At the r²SCAN level, a (100)-oriented film of CrRh3 (≈8 Å thick, Cr → Ga substitution at the outermost Cr sites) shows a theoretical energy gap of 0.0 eV.
According to LDA, a neutral Si vacancy in YNi2SiP [I4mm] (25-atom cell) has an electronic density of states near the Fermi level (within about 0.4 eV) of 0.568 states/eV per atom.
According to r²SCAN, a neutral N-on-C antisite in a sheet of CoC4N2H4Cl2 (26-atom cell) (remark: doubtful) has a valence band maximum below the vacuum level of 5.0 eV.
According to optB88-vdW, La substituting for Nb in δ′-NbN [P63/mmc] (1 in 18) (remark: doubtful: it includes the strain energy of another functional's geometry) has a substitution energy of 2.2 eV.
At the r²SCAN level, a neutral O vacancy (site 2 of 8) in Sr3CaSn4O12 [Pm] (40-atom cell) shows a maximum host-atom displacement of 0.100 angstrom.
According to r²SCAN, the (001) surface plane of IrRh8 [#139] (thickness t = 5.7 Å) has a mean NN distance of 2.626 angstrom, an extent of the slab's atomic coordinates along the surface normal of 3.665 angstrom and a smallest interatomic separation of 2.620 angstrom.
At the HSE level, substitutional Ru on the Si site (site 1 of 3) in HP2-SiS2 (sublattice concentration 1/12) shows a length of lattice vector a of 7.461 angstrom, a b of 7.566 angstrom, a lattice parameter c of 15.42 angstrom, an average distance from the impurity site to the 4 nearest atoms of 2.211 angstrom and a per-atom volume change ΔV/V_0 of 1.812 %.
According to HSE12s, the (110) surface of Pd3Se4 [C2/m] (10.9 Å film) has an electronic density of states near the Fermi level (within about 0.2 eV) of 0.273 states/eV per atom.